DFT results

Q: What does r²SCAN ΔSCF give for an In atom (neighbours O at 2.10, 2.14, 2.17, 2.19, 2.25 and 2.33 Å; nearest metal Zn at 3.00 Å) in underdense amorphous InGaZnO4 of density 5.24 g/cm³ (quenched sample no. 2, free of defects) (remark: not checked against measurements; a learned potential made the glass)?
A: The In 3d core-level binding energy shift relative to the In average in the defect-free film is -0.04 eV.

Task: estimate the HSE06 ΔSCF on r²SCAN geometries result for a W_{In} center in cubic diindium trioxide (charge +3, on the In site with 6 O at 2.13 to 2.23 Å, atom: In with 6 O at 2.13 to 2.40 Å, 3.4 Å from the defect) (remark: such values missed their lab check, which had only other elements).
Answer: In 3d BE shift referenced to the same crystallographic site in the pristine host 1.26 eV and In 3d core-level shift with respect to the site-averaged pristine bulk value 1.21 eV

Task: estimate the r²SCAN ΔSCF result for an In atom (with a share of the trapped electrons; neighbours O at 2.10, 2.12, 2.13, 2.28 and 2.44 Å; nearest metal In at 3.20 Å; 2.17 Å from the defect) at an O vacancy (charge 0; the missing O was bonded to 2 In and 2 Zn; nearest metals In at 1.8 Å, In at 2.2 Å, Zn at 2.4 Å, Zn at 3.0 Å and Zn at 3.4 Å) in amorphous 1:1:4 indium-gallium-zinc oxide (remark: not checked against measurements; a learned potential made the glass; it may ionize in a larger cell).
Answer: In 3d core-level binding energy shift relative to the In average in the defect-free film -0.37 eV

Q: What does LAK ΔSCF on r²SCAN geometries give for an In atom (neighbours O at 2.01, 2.04, 2.09 and 2.10 Å; nearest metal In at 3.16 Å; 2.5 Å from the defect) at interstitial H (charge +1; as a hydroxyl; nearest metals In at 2.5 Å, In at 2.7 Å, In at 2.8 Å, In at 2.8 Å and In at 2.9 Å) in amorphous indium zinc oxide with an atomic In:Zn ratio of 5:1 (remark: not checked against measurements; a learned potential made the glass; without the cell's charged background, about 0.2 eV higher per unit of positive charge)?
A: The In 3d core-level binding energy shift relative to the In average in the defect-free film is 0.19 eV.

Task: estimate the HSE06 ΔSCF on r²SCAN geometries result for an In atom (with a share of the trapped electrons; neighbours O at 2.13, 2.24, 2.27 and 2.35 Å; nearest metal Zn at 2.73 Å; 3.96 Å from the defect) at interstitial H (charge -1; as a hydroxyl; nearest metals Ga at 2.4 Å, In at 2.7 Å, In at 2.9 Å, Zn at 2.9 Å and In at 3.1 Å) in amorphous 2:1:1 indium-gallium-zinc oxide (remark: not checked against measurements; a learned potential made the glass; the structure isn't a minimum in HSE06; it may ionize in a larger cell; metals trap two of the electrons, and in HSE06 such forms are almost never as stable as charge +1; includes a lasting rearrangement of the glass; without the cell's charged background, about 0.2 eV higher per unit of positive charge).
Answer: In 3d core-level binding energy shift relative to the In average in the defect-free film -0.66 eV

Task: estimate the HSE06 ΔSCF on r²SCAN geometries result for an In atom (neighbours O at 2.04, 2.07, 2.10, 2.16 and 2.27 Å; nearest metal In at 3.09 Å; 3.1 Å from the defect) at interstitial H (charge +1; as a hydroxyl; nearest metals Ga at 2.4 Å, In at 2.7 Å, Ga at 2.8 Å, In at 2.9 Å and In at 3.1 Å) in amorphous indium gallium oxide with an atomic In:Ga ratio of 1:1 (remark: not checked against measurements; a learned potential made the glass; includes a lasting rearrangement of the glass; without the cell's charged background, about 0.2 eV higher per unit of positive charge).
Answer: In 3d core-level binding energy shift relative to the In average in the defect-free film 0.57 eV

Task: estimate the HSE06 ΔSCF on r²SCAN geometries result for an In atom (neighbours O at 2.07, 2.22, 2.27, 2.27 and 2.37 Å; H at 1.73 Å; nearest metal Zn at 2.90 Å; 1.73 Å from the defect) at an O vacancy holding one H (charge -1; as H on metal; the missing O was bonded to 3 In and 1 Zn; nearest metals In at 1.7 Å, Zn at 2.0 Å, Zn at 2.2 Å, Zn at 2.7 Å and Zn at 3.0 Å) in amorphous indium zinc oxide with an atomic In:Zn ratio of 1:3 (remark: not checked against measurements; a learned potential made the glass; it may ionize in a larger cell; metals trap two of the electrons, and in HSE06 such forms are almost never as stable as charge +1; without the cell's charged background, about 0.2 eV higher per unit of positive charge).
Answer: In 3d core-level binding energy shift relative to the In average in the defect-free film -0.24 eV

Task: estimate the r²SCAN ΔSCF result for an In atom (with a share of the trapped electrons; neighbours O at 2.24, 2.24, 2.26 and 2.32 Å; nearest metal Zn at 2.72 Å; 2.08 Å from the defect) at an O vacancy (charge 0; the missing O was bonded to 3 In and 1 Zn; nearest metals Zn at 1.8 Å, In at 2.1 Å, In at 2.6 Å, In at 2.7 Å and Ga at 3.1 Å) in amorphous 4:2:3 indium-gallium-zinc oxide (remark: not checked against measurements; a learned potential made the glass).
Answer: In 3d core-level binding energy shift relative to the In average in the defect-free film -0.40 eV

Q: What does HSE06 ΔSCF on r²SCAN geometries give for an In atom (neighbours O at 2.06, 2.26, 2.30, 2.37 and 2.40 Å; H at 1.73 Å; nearest metal Ga at 2.94 Å; 1.73 Å from the defect) at an O vacancy holding one H (charge +1; as H on metal; the missing O was bonded to 4 In; nearest metals In at 2.1 Å, In at 2.2 Å, In at 2.3 Å, In at 3.0 Å and Ga at 3.3 Å) in amorphous indium gallium oxide with an atomic In:Ga ratio of 3:1 (remark: not checked against measurements; a learned potential made the glass; without the cell's charged background, about 0.2 eV higher per unit of positive charge)?
A: The In 3d core-level binding energy shift relative to the In average in the defect-free film is 0.39 eV.

Task: estimate the HSE06 ΔSCF on r²SCAN geometries result for an In atom (neighbours O at 2.05, 2.07, 2.17, 2.20 and 2.22 Å; nearest metal Zn at 2.92 Å; 2.39 Å from the defect) at an O vacancy (charge +2; the missing O was bonded to 1 In and 3 Zn; nearest metals Zn at 2.0 Å, Zn at 2.0 Å, Zn at 2.3 Å, In at 2.4 Å and In at 3.3 Å) in amorphous 1:1:2 indium-gallium-zinc oxide (remark: not checked against measurements; a learned potential made the glass; includes a lasting rearrangement of the glass; without the cell's charged background, about 0.2 eV higher per unit of positive charge).
Answer: In 3d core-level binding energy shift relative to the In average in the defect-free film 0.48 eV

Task: estimate the r²SCAN ΔSCF on HSE06 geometries result for an In atom (bonded to 5 O at 2.06 to 2.16 Å; 2.6 Å from the defect's centre; 3.2 Å into the amorphous In3GaZn2O8 from the interface) at N on O's site with added H (charge +2; 1.6 Å into the amorphous In3GaZn2O8 from the interface) in a stack of a-HfO2/a-In3GaZn2O8 stack (remark: atoms' shifts narrowly missed their lab check; one small model of the interface; includes a wider rearrangement of the stack; a lower structure may be missing).
Answer: In 3d binding energy shift with respect to the same atom without the defect 0.53 eV

Q: What does LAK ΔSCF on r²SCAN geometries give for an In atom (neighbours O at 2.03, 2.10, 2.19 and 2.31 Å; H at 1.85 Å; nearest metal Ga at 3.16 Å; 1.85 Å from the defect) at an O vacancy holding one H (charge +1; as H on metal; the missing O was bonded to 4 In; nearest metals In at 2.0 Å, In at 2.3 Å, In at 2.6 Å, In at 2.7 Å and Ga at 3.4 Å) in amorphous In-Ga-Zn oxide (In:Ga:Zn = 10:1:1) (remark: not checked against measurements; a learned potential made the glass; without the cell's charged background, about 0.2 eV higher per unit of positive charge)?
A: The In 3d core-level binding energy shift relative to the In average in the defect-free film is 0.22 eV.

Task: estimate the r²SCAN ΔSCF result for an In atom (neighbours O at 2.17, 2.21, 2.24, 2.25 and 2.26 Å; H at 1.85 Å; nearest metal Ga at 3.20 Å; 1.85 Å from the defect) at an O vacancy holding one H (charge -1; as H on metal; the missing O was bonded to 4 In; nearest metals Ga at 1.7 Å, In at 1.7 Å, In at 1.8 Å, In at 3.2 Å and Zn at 3.6 Å) in amorphous 4:1:1 indium-gallium-zinc oxide (remark: not checked against measurements; a learned potential made the glass; it may ionize in a larger cell; metals trap two of the electrons, and in HSE06 such forms are almost never as stable as charge +1; without the cell's charged background, about 0.2 eV higher per unit of positive charge).
Answer: In 3d core-level binding energy shift relative to the In average in the defect-free film -0.07 eV

Task: estimate the r²SCAN ΔSCF result for In on Si's site next to interstitial C in diamond cubic Si (Fd-3m) (charge -1, atom: In with 5 Si at 2.54 to 3.06 Å, part of the defect) (remark: such values missed their lab check, which had only other elements; one k-point can split like atoms by about 0.3 eV).
Answer: In 3d core-level shift with respect to In_Si in the -1 charge state 0.46 eV, initial-state term of ΔE_B(In 3d) (reference: In on the Si site, defect charge -1) 0.42 eV and final-state contribution to the In 3d core-level shift relative to In on the Si site in charge state -1 0.04 eV

Q: What does HSE06 ΔSCF on r²SCAN geometries give for an In atom (with a share of the trapped electrons; neighbours O at 2.09, 2.14, 2.24, 2.31 and 2.59 Å; nearest metal In at 2.82 Å; 3.92 Å from the defect) at interstitial H (charge -1; as a hydroxyl; nearest metals Ga at 2.4 Å, Ga at 2.5 Å, In at 2.6 Å, Ga at 2.7 Å and In at 2.9 Å) in amorphous In-Ga-Zn oxide (In:Ga:Zn = 1:4:1) (remark: not checked against measurements; a learned potential made the glass; metals trap two of the electrons, and in HSE06 such forms are almost never as stable as charge +1; includes a lasting rearrangement of the glass; without the cell's charged background, about 0.2 eV higher per unit of positive charge)?
A: The In 3d core-level binding energy shift relative to the In average in the defect-free film is -0.49 eV.

Task: estimate the HSE06 ΔSCF on r²SCAN geometries result for an In atom (neighbours O at 2.18, 2.18, 2.23, 2.25, 2.25 and 2.32 Å; nearest metal Ga at 3.05 Å; 2.59 Å from the defect) at interstitial H (charge +1; as a hydroxyl; nearest metals In at 2.6 Å, In at 2.6 Å, In at 2.7 Å, In at 3.1 Å and In at 3.3 Å) in amorphous 3:1:2 indium-gallium-zinc oxide (remark: not checked against measurements; a learned potential made the glass; without the cell's charged background, about 0.2 eV higher per unit of positive charge).
Answer: In 3d core-level binding energy shift relative to the In average in the defect-free film 0.39 eV